Computed values

Within r²SCAN+rVV10, CrRh7Se36Cl24 (space group P1) is found to have a mean atomic volume of 25.9 Å³ per atom.